Simulation summary

crystal  system  functional  result
gaseous WF4Cl2  name: dichlorotetrafluorotungsten  ωB97X-D3(BJ)  center-to-ligand W-F separation 1.837 angstrom; center-to-ligand W-Cl separation 2.269 angstrom; Cl-W-Cl bond angle 180 degrees; Cl-W-F bond angle 90 degrees; smallest angle subtended at tungsten by two bonded fluorine atoms 90 degrees; maximum bond angle θ(F-W-F) 180 degrees
initial complex of WF6 with AlH3 on the gas-phase ligand-exchange pathway to WHF5 + AlH2F  singlet state  ωB97X-D3(BJ)  d(W–F) for the bond broken by the reaction 1.89 angstrom; MBO of the W–F bond that breaks in the reaction 0.82; d(Al–H) for the bond broken by the reaction 1.59 angstrom; MBO of the Al–H bond that breaks in the reaction 0.94; d(W–H) for the bond formed by the reaction 3.74 angstrom; Mayer bond order for the tungsten–hydrogen bond established in the course of the reaction 0.00
protonolysis reaction WOF4(g) + CH3OH(g) → WO(CH3O)F3(g) + HF(g)  -  ωB97X-D3(BJ)  length of the reacting W–F bond in the first reactant 1.85 angstrom; MBO of the reacting W–F bond in reactant 1 1.02; W partial charge in the first reactant (Hirshfeld scheme) 1.01 e; internuclear distance of the reacting H–O bond in the second reactant 0.96 angstrom; Mayer bond order of the second reactant's reacting hydrogen–oxygen bond 0.98
product complex of the gas-phase reaction WF6 + Si(OH)2(OSiH3)2 → W(OSi(OH)(OSiH3)2)F5 + HF  singlet; second reactant: a molecular model of a geminal silanol; surface modeled: silica  ωB97X-D3(BJ)  d(W–F) for the bond broken by the reaction 4.09 angstrom; MBO of the W–F bond that breaks in the reaction 0.00; d(H–O) for the bond broken by the reaction 3.16 angstrom; MBO of the H–O bond that breaks in the reaction 0.00; d(W–O) for the bond formed by the reaction 1.81 angstrom; Mayer bond order for the tungsten–oxygen bond established in the course of the reaction 1.34